We ran DFT-r2SCAN on BaPbAl4S8 in P422 (+3% biaxial strain in the (100) plane, other dimensions held) and found that its ΔE vs. the undeformed cell is 13.40 meV per atom and its mean biaxial stress (tension positive) is 2.807 GPa.

When monoclinic Br4GeLa4Si in P2/m, monoclinic (+1.2% shear strain between [100] and [010]) is calculated with r²SCAN+D3(BJ), the ΔE vs. the undeformed cell is 0.378 meV per atom and the shearing stress is 0.298 GPa.

We ran SevenNet-0 (machine-learned potential) on trigonal CoNiP4W2 in P-3m1, trigonal (+3% shear strain between [0001] and [1-100]) and found that its ΔE vs. the undeformed cell is 3.354 meV per atom and its shearing stress is 2.680 GPa.

We ran PET-OMat-S (machine-learned potential) on Nb3In in Pm-3n (-0.75% uniaxial strain along [110]) and found that its ΔE vs. the undeformed cell is -0.338 meV per atom and its axial stress under uniaxial loading (tensile positive) is 0.503 GPa.